Calculated properties

CdMnSe<sub>2</sub> (Cm, no. 8), neutral Mn antisite on the Cd site, 32 atoms per supercell by WC -> total magnetic moment per cell 5 μB, largest atomic spin magnetic moment 4.588 μB
GeSi3O8 (P-4), N substituting for O (next to 2 Si), 1 in 16 by MS2 -> total magnetic moment per cell 1 μB, largest atomic spin magnetic moment 0.294 μB